1. orthorhombic Ni₃Ge₂ (#51): r2SCAN density of electronic states g(E) within roughly 0.2 eV on either side of the Fermi level 0.499 states/eV per atom